Within PBEsol, the Zn(Sc)^{0} defect (5-fold site) in Zn2Sc2O5 in No. 160 (36-atom host supercell) (remark: doubtful: the moment doesn't fit the electron count, so bands are partly filled on this k-mesh) is found to have a calculated largest E_g near the Fermi energy of 2.471 eV and a calculated highest occupied to lowest unoccupied eigenvalue gap of 0.000 eV. Within HSE03, Ti substituting for V in Mg3V2O8 in Cmce (1 in 4) is found to have a calculated largest E_g near the Fermi energy of 3.547 eV, a calculated highest occupied to lowest unoccupied eigenvalue gap of 0.074 eV, a net μ_spin per cell of 1 Bohr magnetons and a largest on-site spin moment of 0.360 Bohr magnetons. Experimentally, undoped Mg3V2O8 (Cmce) has an optical gap of 3.85 eV (fundamental absorption boundary, optical absorption). Within PBEsol, the Se(Pb)^{0} defect (next to 2 S and 4 Se) in Pb5MgS2Se4 in No. 2 (36-atom host supercell) is found to have a calculated largest E_g near the Fermi energy of 0.419 eV and a calculated highest occupied to lowest unoccupied eigenvalue gap of 0.419 eV. Within r²SCAN+D3(BJ), the Cd(Sn)^{0} defect (site 2 of 2) in Sn2Cd3MgO6 in No. 6 (24-atom host supercell) is found to have a calculated largest E_g near the Fermi energy of 0.929 eV and a calculated highest occupied to lowest unoccupied eigenvalue gap of 0.929 eV. N substituting for O in K3WO3F3 in R3 (1 in 9) was studied in RS-DDH (remark: doubtful), where its calculated largest E_g near the Fermi energy equals 4.452 eV. Measurements on undoped K3WO3F3 (phase not stated) find a band gap of 4.3 eV (single crystal, inter-band transition energy). A substitutional vanadium impurity at the Sn site in SnSrO3 in No. 74 (site fraction 1/6) was studied in r²SCAN, where its calculated largest E_g near the Fermi energy equals 1.501 eV and its calculated highest occupied to lowest unoccupied eigenvalue gap equals 0.776 eV. In the lab, undoped SnSrO3 (orthorhombic perovskite, Pnma) shows a band gap of 4.27 eV (indirect). Within HSE06, the V(S)^{0} defect (3-fold site) in ZrTl2S3 in No. 11 (24-atom host supercell) is found to have a calculated largest E_g near the Fermi energy of 1.058 eV and a calculated highest occupied to lowest unoccupied eigenvalue gap of 0.133 eV. The As(O) defect (site 3 of 3) in AlWO4 in No. 12 (site fraction 1/24) was studied in HSE06, where its calculated largest E_g near the Fermi energy equals 0.982 eV, its calculated highest occupied to lowest unoccupied eigenvalue gap equals 0.982 eV, its net μ_spin per cell equals 1 Bohr magnetons and its largest on-site spin moment equals 0.227 Bohr magnetons.